Calculated properties

* cadmium zinc telluride Cd$_{7}$ZnTe$_{8}$ (F-43m, No. 216), (100) facet, terminated by a half-occupied layer of Cd over 4 Te, from the bulk band edges: hybrid DFT (HSE06) electron affinity 3.9 eV
* Cu$_{x}$Ag$_{1-x}$AlSe$_{2}$ (x = 0.25) (I-42d, No. 122), statistically disordered mixed crystal: DFT (r2SCAN) formation energy -0.7 eV/atom
* Ag$_{2}$BeGeSe$_{4}$ (I-4, No. 82), V$_\text{Se}$: r2SCAN with HSE06 band edges unpaired electrons (charge +2) 0.00, unpaired electrons (charge +1) 1, unpaired electrons (charge 0) 0.00, unpaired electrons (charge -2) 0.00
* Ag$_{2}$SSe$_{2}$Sn (Cmc2$_{1}$, No. 36), V$_\text{Ag}$: r2SCAN+rVV10 with HSE06 band edges transition level above valence band (0/-1) 0.19 eV, transition level below conduction band (0/-1) 0.62 eV
* Pt(Se$_{1-x}$S$_{x}$)$_{2}$ (x = 0.1145) (P-3m1, No. 164), statistically disordered mixed crystal: hybrid DFT (HSE06) gaps to the conduction edge at other points (near k = (0.28, 0.33, 0.05)) 0.39 eV, gaps to the conduction edge at other points (near k = (0.11, 0.17, 0.45)) 0.47 eV
* dysprosium oxide (Ia-3, No. 206), V$_\text{Dy}$, site 8a at 0 0 0: r2SCAN with HSE06 band edges emission width at 300 K (electron capture at charge -2) 0.64 eV
* Fe$_{x}$In$_{1-x}$PO$_{4}$ (x = 0.25) (Cmcm, No. 63), statistically disordered mixed crystal: r2SCAN+U volume 12 Å³/atom
* hexagonal Dy3AgGeS7 (P63), Dy-on-Ag antisite defect: r2SCAN with HSE06 band edges (remark: further charges may be stable; 4f levels left out) transition level above valence band (+2/0) 2.29 eV, transition level below conduction band (+2/0) 0.63 eV
* Ba$_{3}$V$_{1.3}$Nb$_{0.7}$O$_{8}$ (R-3m, No. 166), statistically disordered mixed crystal: DFT (r2SCAN) mean nearest neighbour distances (V–O) 1.71 Å, mean nearest neighbour distances (Nb–O) 1.85 Å
* (010) thallium(III) fluoride surface (Pnma, No. 62), terminated by F over TlF: DFT (r2SCAN) tensile surface stress averaged over directions 0.4 N/m
* P$_{2}$S$_{6}$Zn (C2/c, No. 15), V$_\text{Zn}$: hybrid DFT (HSE06) transition level above valence band (+2/0) 0.82 eV, transition level below conduction band (+2/0) 2.22 eV, transition level above valence band (0/-2) 1.28 eV, transition level below conduction band (0/-2) 1.76 eV
* magnesium zirconium nitride MgZr$_{5}$N$_{6}$ (C2/m, No. 12): DFT (r2SCAN) volume 12 Å³/atom